Simulation summary

[HSE06+D3] C4Br6 (R-3m), pressurized to 4.5 GPa: computed band gap E_g = 3.31 eV
[G0W0+BSE] BaSrCl4 (P4/mmm): ground-state direct-exciton binding energy = 0.957 eV, index of refraction n at a wavelength of 589 nm accounting for electron-hole attraction = 1.714